mTASK gives AlMnF5 (Immm) a magnetic moment of 0.71 μB per atom. MS1 gives ZrCo5 (F-43m) a magnetic moment of 1.15 μB per atom. DFT-LDA predicts that MoCs2F5 (P4/mmm) ((001) plane strained biaxially by +1.5%) (remark: not the ground state) has a magnetic moment of 0.38 μB per atom. r2SCAN meta-GGA predicts that Ni4PdSr (P-6m2) has a magnetic moment of 0.42 μB per atom. r²SCAN+rVV10 gives CrCuBaAs2 (I-4m2) a magnetic moment of 0.60 μB per atom. HSE06 hybrid DFT predicts that AlFeMn2 (F-43m) has a magnetic moment of 2.79 μB per atom. r2SCAN meta-GGA predicts that MnCa2O3 (Immm) has a magnetic moment of 0.00 μB per atom. r2SCAN meta-GGA predicts that GaAlMnTi (I4/mmm) has a magnetic moment of 0.81 μB per atom. PBEsol+SOC predicts that NiIrMnV (Pmmm) (ε_[100] = +1%, uniaxial) (remark: doubtful) has a magnetic moment of 0.46 μB per atom. PBEsol0 predicts that spinel nickel germanate ((001) plane strained biaxially by +2%) has a magnetic moment of 0.57 μB per atom. rVV10 predicts that MnBa2O2Cl2 (I4/mmm) (using the Sr2MnO2Cl2 cell parameters) has a magnetic moment of 0.60 μB per atom. HSE06 hybrid DFT gives AuMn (P4/mmm) a magnetic moment of 0.00 μB per atom. HSE06 hybrid DFT gives MnInGaTe4 (I-4) (on the lattice of MgInGaTe4) a magnetic moment of 0.71 μB per atom. revTPSS gives Ti3Cu2Al3 (P3m1) a magnetic moment of 0.21 μB per atom. r2SCAN meta-GGA predicts that iron(II) carbodiimide (P-6m2) has a magnetic moment of 0.00 μB per atom. r²SCAN-L predicts that Ni2AuIn (P4/mmm) (on the lattice of Pd2AuIn) has a magnetic moment of 0.00 μB per atom. SOGGA gives FePt5 (Cmmm) a magnetic moment of 0.75 μB per atom. WC gives Pt2CoIn (P4/mmm) (on the lattice of Pt2AuIn) a magnetic moment of 0.49 μB per atom. DFT (PBEsol) gives Al2AgCuCo4 (Cmmm) ((001) plane strained biaxially by +1.5%) a magnetic moment of 0.54 μB per atom. r2SCAN meta-GGA predicts that Co2RuScC (P4/mmm) ((001) plane strained biaxially by -1%) has a magnetic moment of 0.28 μB per atom. BLYP predicts that GaMn2Cr (Fm-3m) ((001) plane strained biaxially by +2.4%, remaining dimensions unchanged) has a magnetic moment of 0.93 μB per atom. r²SCAN-L gives MnKF2Cl2 (P4/mmm) a magnetic moment of 0.67 μB per atom. HSE06 hybrid DFT gives AlNiRuMn (F-43m) (ε_[001] = +2.25%, uniaxial) a magnetic moment of 1.14 μB per atom. optB88-vdW predicts that PtCo4Pd (P2/m) has a magnetic moment of 1.23 μB per atom.